Computed values

When H_i in amorphous InGaZnO4 generated with a cooling rate of 270 K/ps (mean over 6 sites with 1 In + 2 Zn around the hydroxyl's O) is calculated with HSE06 (remark: a learned potential made the glass; not checked against measurements), the smallest single-jump barrier for the proton to move to another O, charge +1 is 0.91 eV.
When the band of the antisymmetric Si-N stretch of NH bonded to two Si (one mode per cell) at the reacting site after the step N-H* + SiPh(OMe)3 → N-SiPh(OMe)2* + MeOH on β-Si3N4(0001) (NH2: 6.0 nm⁻², NH: 6.0 nm⁻²) (1.5 nm² cell) is calculated with PBEsol (remark: not checked against measurements; the product may have lower forms; rough, from few k-points), the integrated IR absorption intensity per cell, summed over both in-plane polarisations is 47 km/mol.
We ran RPBE//r2SCAN+rVV10 on the etch step *GeF + *O + HF(g) + HF(g) → *GeF-F + *O-H + HF(g) (HF splitting its H-F bond over GeF and O, with a second HF as the proton's relay) on rutile GeO2(110) covered by 5.6 terminal F and 5.6 bridging F atoms per nm² (1.07 nm² cell) (remark: not checked against measurements; other bonds change too; sensitive to the slab's thickness) and found that its energy barrier from the adsorbed reactants to the transition state is 2.41 eV, its E(TS) − E(separated reactants) is 2.26 eV and its reverse activation energy relative to the adsorbed products is 1.05 eV.
We ran PBE0-D3(BJ)/SMD//B3LYP-D4 on the breaking of the silicon-silicon bond in SiH(SiH3)2-SiH3 (a molecular model of silicon) by the F⁻ ion in water (6 further explicit waters, etchant at 1 mol/L, direct path with no adduct) (remark: this method missed its lab check; the change with temperature is unreliable) and found that its common logarithm of the transition-state theory (TST) rate per bond per second in 1 molar etchant at 80 °C is -6.8.
We ran rev-vdW-DF2 on the band of the symmetric Si-C stretch of CH3 bonded to Mo and Si (one mode per cell) at the reacting site before the step Cl* + SiMe3* → SiMe3Cl (earlier: SiMe3Cl dissociates at its bond to Cl) on pristine Mo(110) (1.1 nm² cell) (remark: not checked against measurements) and found that its IR intensity per cell from the dynamic dipole normal to the surface is 2.8 km/mol.
We ran r2SCAN on a metal with a share of the trapped electrons at an O vacancy holding one H (charge -1; with two electrons trapped on metals) in amorphous indium gallium zinc oxide with an atomic ratio of In:Ga:Zn = 5:1:3 (remark: such values missed their lab check, which had only other elements; a learned potential made the glass; most sites may ionize in a larger cell; most sites are probably less stable than at charge +1) and found that its average absolute ¹¹⁵In quadrupole coupling constant C_Q over 30 sites occupied by In is 249 MHz, its ¹¹⁵In C_Q magnitude (min. of 30 In sites) is 86 MHz, its max abs(C_Q) for ¹¹⁵In over 30 sites where that atom is In is 415 MHz, its 1σ scatter of absolute ¹¹⁵In C_Q values over 30 sites occupied by In is 86 MHz, its ¹¹⁵In C_Q magnitude (mean of the 20 sites with 4 O neighbors) is 238 MHz and its ¹¹⁵In C_Q magnitude (mean of the 6 sites with 5 O neighbors) is 191 MHz.
We ran HSE06 on r2SCAN geometries on a Zn atom (neighbours O at 1.90, 1.98 and 2.00 Å; nearest metal Zn at 2.80 Å; 1.89 Å from the defect) with the most spin in its sphere at an O vacancy with one H 2.7 Å away (charge 0; as H on metal; the missing O was bonded to 1 In and 3 Zn; the metals nearest to the vacant site are Zn at 1.9 Å, Zn at 2.0 Å, In at 2.2 Å, Zn at 2.2 Å and Zn at 3.1 Å) in amorphous indium gallium zinc oxide with an atomic ratio of In:Ga:Zn = 5:1:6 (remark: not checked against measurements; a learned potential made the glass; it may ionize in a larger cell; the isotropic part lacks core polarization; this form is never the stable one in HSE06) and found that its a_iso(⁶⁷Zn) is 273 MHz, its ⁶⁷Zn HFC tensor principal value of least magnitude is 263 MHz, its principal ⁶⁷Zn hyperfine coupling constant of intermediate magnitude is 265 MHz and its largest-magnitude principal value of the ⁶⁷Zn hyperfine tensor is 291 MHz.
When the aqueous cleavage of the Si-Si bond of SiH2(SiH3)-SiH3 (a cluster model of silicon) by water (6 further explicit waters, in pure water, direct path with no adduct) is calculated with r2SCAN-D4/SMD//B3LYP-D4 (remark: this method missed its lab check), the ΔG‡ at 25 °C (maximum rise in G from the reactants or any prior minimum) is 115.3 kJ mol⁻¹ and the log10(k_Eyring/s⁻¹) per bond at 25 °C in pure water is -7.4.
We ran ωB97M-V//r2SCAN+rVV10 on the reaction Zr* + 4 F* + 3 Htfac(g) → Zr vacancy + ZrF(tfac)3(g) + 3 HF(g) (tfac = trifluoroacetylacetonate) at a top Zr atom (originally bonded to 6 F; already out on the surface, 6.4 Å from its lattice site) on fluorinated monoclinic ZrO2(-111), with 18.0 F per nm² (in a rebuilt form of the surface, 1.33 nm² cell) (remark: r2SCAN+rVV10 missed its lab check on which materials etch; the surface has many rebuilt forms, and lower ones may exist; the surface is metastable, as it has a lower form) and found that its overall reaction energy per removed atom is 1.97 eV.
We ran r2SCAN on a Ga atom (bonded to 5 O; 2.72 Å from the defect) at interstitial H (charge -1; as H on metal; nearest metals In at 1.8 Å, Ga at 2.2 Å, Ga at 2.5 Å, Ga at 2.7 Å and In at 2.8 Å) in amorphous indium gallium zinc oxide with an atomic ratio of In:Ga:Zn = 1:4:1 (remark: not checked against measurements; a learned potential made the glass; usually not the lowest form at this charge; includes a lasting rearrangement of the glass; without the cell's charged background, about 0.2 eV higher per unit of positive charge; with the core hole its sign may differ) and found that its initial-state Ga 1s core-level shift (CLS) from the mean Ga binding energy in the defect-free film is 0.33 eV and its defect-induced initial-state shift in the Ga 1s binding energy of the same atom is 0.15 eV.
When W(CO)6 adsorbed on H-terminated Ge(100)-(2×1) with one H per dimer atom (coverage 0.78 per nm², intact) is calculated with RPBE-D3//r2SCAN+rVV10 (remark: not checked against measurements), the electronic adsorption energy ΔE_ads, exothermic negative is -0.45 eV.
We ran PBEsol + SOC + Landauer transport on C at the Σ3 (112)[1-10] symmetric tilt grain boundary in fcc Ir (interstitial, 1.38 solute atoms per nm²) (remark: the same calculation in r2SCAN missed its lab check on pure metals' clean boundaries; may not be converged) and found that its solute contribution to the specific grain boundary resistance is -0.020 fΩ m², its RA is 0.582 fΩ m², its mean electron reflectivity is 52.5 % and its areal Landauer conductance is 0.9026 ×10¹⁵ S/m².
We ran ωB97M-V//ωB97X-D3(BJ) on gaseous Co(CO)(NO)(CNMe) (name: carbonyl(methyl isocyanide)(nitrosyl)cobalt) (remark: spin-contaminated) and found that its energy change on structural relaxation of the anion after vertical electron attachment is -0.59 eV.
We ran binary-encounter-Bethe (BEB) theory on G0W0 levels//ωB97X-D3(BJ) on gaseous ScBr3 (name: scandium tribromide) (remark: not checked against measurements) and found that its kiz (Maxwellian, Te = 2 eV) is 4.9e-16 m³/s, its kiz (Maxwellian, Te = 3 eV) is 4.3e-15 m³/s, its kiz (Maxwellian, Te = 5 eV) is 2.8e-14 m³/s and its kiz (Maxwellian, Te = 10 eV) is 1.3e-13 m³/s.
When the band of the C-H stretch of CH3 bonded to C (the lower in wavenumber of 2 such; one mode per cell) at the reacting site after the step O-H* + AlEt3 → O-AlEt2* + C2H6 on hydroxylated monoclinic HfO2(-111), with 2.3 terminal OH and 2.3 bridging OH per nm² (1.3 nm² cell) is calculated with PBEsol (remark: not checked against measurements; the product may have lower forms), the IR intensity per cell from the dynamic dipole normal to the surface is 32 km/mol.
We ran PBE0-D3(BJ)//ωB97X-D3(BJ) on the reactant complex of the gas-phase ligand exchange WH(CH3)5 + AlH3 → WH2(CH3)4 + AlH2(CH3) (singlet) (remark: not checked against measurements) and found that its ΔH_298 with respect to the isolated reactants is -136.5 kJ mol⁻¹.
When a surface Co atom (bonded to 9 Co, and to N of the adsorbate; 0.3 Å above the adsorbate-free surface's top heavy atom) beside intact adsorbed NEt3 on bare Co(0001) (coverage 1.19 per nm²) is calculated with RPBE ΔSCF on r2SCAN+rVV10 geometries (remark: its lab check passed, but had no case like this; about the mean of a spin-split line), the Co 2p3/2 BE shift from the substrate signal is -0.21 eV.
When dissociation of adsorbed Ta(CH3)3Cl2 into Ta(CH2)(CH3)2Cl2* and H* on Al-terminated Al3Ta(110) bearing 3.6 CH3CH(CH2)CH3 per nm² (1.4 nm² cell) is calculated with RPBE//rev-vdW-DF2 (remark: the layer rearranges into a higher form than its reference, and a lower one may exist; the reactant is unbound in this method, so this means little), the ETS − EIS, with the adsorbed reactant as initial state is 3.14 eV.
When one impact of a neutral 50 eV Ar atom on bare (100) face of Si0.5Ge0.5 reconstructed into a p(2×2) pattern of tilted dimers (incident along the normal, on a line that passes 0.68 Å from Ge 4.4 Å below the top and 1.25 Å from Si 5.8 Å below the top, slab at 0 K, depths below the host's highest atom, negative above it) is calculated with r2SCAN molecular dynamics (remark: one trajectory, not a mean), the projectile kinetic energy at 536.8 fs is 0.24 eV.
When the reaction HfNI2* → HfNI* + I* on Hf/N-terminated HfN(100) is calculated with optB88-vdW//rev-vdW-DF2 (remark: this method puts whole depositions too far uphill), the ΔE_rxn (species adsorbed separately) is 0.31 eV.
When CH3C(C)CH(a) → CH3CC(a) + CH(a), RuAl(110), Al/Ru termination is calculated with RPBE//rev-vdW-DF2 (remark: not checked against measurements), the ΔE_rxn (species adsorbed separately) is -0.23 eV.
When the aqueous oxidation of the Si-Si bond of SiF3-SiF3 (a cluster model of silicon) by HO2⁻ (3 further explicit waters, etchant at 1 mol/L, an alternative to the lowest path found, multistep oxidation) is calculated with r2SCAN-D4/SMD//B3LYP-D4 (remark: this method missed its lab check), the ΔG‡ at 25 °C (maximum rise in G from the reactants or any prior minimum) is 20.1 kJ mol⁻¹.
When the gas-phase ligand exchange Pt(CH3)2(cod) + Al(CH3)2Cl → Pt(CH3)(cod)Cl + Al(CH3)3 (cod: 1,5-cyclooctadiene) is calculated with ωB97X-D3(BJ), the singlet-path TS entropy at 298 K and 1 bar with respect to infinitely separated reactants is -198.3 J/(mol K) and the ΔZPE‡, singlet, vs. separated reactants is 3.7 kJ mol⁻¹.
When the He interstitial (He_i) in θ-aluminum(III) oxide (in the lowest form on its migration path) is calculated with r2SCAN (remark: not checked against measurements), the relaxation volume ΔV_rel of the 0 charge state is 4.4 Å^3.
We ran r2SCAN on r2SCAN+rVV10 geometries on an N atom (in C6H18HfN3; bonded to 2 C and Hf) of reacted Hf(NMe2)4 (split into C6H18HfN3 (on O and Ti) and C2H6N (on Ti)) on bare TiO2 rutile (110) surface (coverage 0.87 per nm²) (remark: other products may be lower) and found that its ground-state Bader charge of N is -1.30 e, its Bader charge on N in the core-hole state, including the charge of the hole is -1.20 e and its adsorbate's uptake of Bader electrons in response to core ionisation (overstates the charge transfer) is 0.28.
We ran HSE06 on a defect pair of Ta substituting for Zr and N substituting for O (Ta_Zr–N_O) in m-zirconium(IV) oxide (charge +1, spin 1/2, on the O site with 3 Zr at a mean 2.09 Å, about C1 symmetry, nucleus: Ta with 6 O at 1.93 to 2.20 Å and 1 N at 2.03 Å, part of the defect, 2.03 Å from the atom with the most spin) (remark: this charge is never the stable one) and found that its site spin magnetisation (Voronoi-cell integration) is -0.015 electrons, its Ns↑ − Ns↓ in the atom's PAW sphere is -0.019 electrons, its d-orbital spin population in the atom's PAW sphere is -0.019 electrons and its f-projected spin magnetization within the atom's PAW sphere is 0.004 electrons.
When the cleavage of the Al–P bond by HBr in water for the AlCl2(H2O)-PH2 cluster model of AlP (3 further explicit waters, etchant at 1 mol/L, its parts already together, a path on which the metal first binds the new group) is calculated with LC-ωPBE-D3(BJ)/SMD//B3LYP-D4 (remark: this method missed its lab check; includes the metal's uptake of water; the metal may hold too few waters), the free energy of the product complex with respect to the isolated reactants at 25 °C is -77.0 kJ mol⁻¹.
When a defect pair of Al on a lattice site and Al on a lattice site (Al_Si–Al_Si) in elemental silicon-I (net spin 0 μB at charge 0 and 1 μB at charge -1) is calculated with HSE06 (remark: such values missed their lab check), the full width at half maximum of the emission band at 0 K for electron capture at charge 0 is 0.23 eV and the luminescence band width at 0 K for capture of a hole by the defect with charge -1 is 0.16 eV.
We ran HSE06 on an H-occupied O vacancy in amorphous In-Sn oxide with In:Sn = 9:1 (mean over sites, Fermi level at the conduction band minimum, against ½O2 and ½H2) (remark: a learned potential made the glass; not checked against measurements; some of its traps are shallow in r2SCAN, and may ionise in a larger cell; at some sites another trap is over 1 eV lower) and found that its ΔEf (charge -1) is 5.53 eV.
When a 6-atom Re nanocluster on a single-layer 1T-HfS2 nanosheet (lowest form found, unreacted with the surface) is calculated with rev-vdW-DF2 (remark: the same calculation in r2SCAN+rVV10 missed its lab check; a much lower form may have been missed; a larger cell may hold a lower, longer shape; rests on an intact structure that is metastable against reacting with the surface; the flat form isn't level), the energy to remove one atom from the cluster as an isolated adatom is 2.71 eV.
We ran r2SCAN on a Zn atom (neighbours O at 1.95, 1.96 and 1.98 Å; nearest metal Zn at 2.70 Å; 2.43 Å from the defect) at an O vacancy holding one H (charge 0; as H on metal; the missing O was bonded to 4 Zn; nearest metals Zn at 1.8 Å, Zn at 1.9 Å, Zn at 2.1 Å, Zn at 2.4 Å and Zn at 3.6 Å) in amorphous GaZnO_x (Ga/Zn = 1/5) (remark: not checked against measurements; a learned potential made the glass; the isotropic part lacks core polarization; this form is never the stable one in HSE06) and found that its a_iso(⁶⁷Zn) is 130 MHz, its ⁶⁷Zn HFC tensor principal value of least magnitude is 119 MHz, its principal ⁶⁷Zn hyperfine coupling constant of intermediate magnitude is 124 MHz and its largest-magnitude principal value of the ⁶⁷Zn hyperfine tensor is 146 MHz.
We ran r2SCAN on a Ga atom (bonded to 4 O; 2.79 Å from the defect) at interstitial H (charge -1; as H on metal; nearest metals In at 1.8 Å, In at 1.9 Å, Ga at 2.8 Å, In at 3.1 Å and In at 3.4 Å) in amorphous InGaO_x (In/Ga = 3/1) (remark: not checked against measurements; a learned potential made the glass; usually not the lowest form at this charge; without the cell's charged background, about 0.2 eV higher per unit of positive charge; with the core hole its sign may differ) and found that its initial-state Ga 1s core-level shift (CLS) from the mean Ga binding energy in the defect-free film is 0.16 eV and its defect-induced initial-state shift in the Ga 1s binding energy of the same atom is -0.04 eV.